* GeSi$_{2}$O$_{6}$ (C222), biaxial ε$_{∥}$ = +3.6%, (100) plane: PET-OMat-S+D3(BJ) (machine-learned potential) energy relative to the unstrained cell 19.54 meV/atom, mean in-plane stress, positive in tension 5.871 GPa
* hexagonal tantalum diboride, biaxial ε$_{∥}$ = +1.5%, (0001) plane: LDA (remark: without LO-TO splitting) highest zone-center phonon frequency 785 cm⁻¹
* germanium-III: HSE06 calculated smallest direct gap 0.770 eV
* YCl3, sheet: PBE lowest optical phonon at the zone centre (negative if imaginary) 52.43 cm⁻¹